First-principles data

Crystal  Symmetry  System  Method  Substitution energy [eV]
Hg3CdSe4  I-42m, tetragonal  Se-site As, site fraction 1/16  MACE-MPA-0+D3(BJ) (machine-learned potential)  1.01
ZrHf5C4N2  P3m1, trigonal  C-site S (site 1 of 4), site fraction 1/16  DFT-HSE06  1.23